1. MoSeTe, freestanding sheet, biaxial strain ε∥ = +0.5%: Stillinger-Weber (force field) lowest optical phonon at the zone centre (negative if imaginary) 136.4 cm⁻¹
2. HfRuC in P-62m: PET-MAD-S 1.6 (machine-learned potential) elastic constant C44 134.8 GPa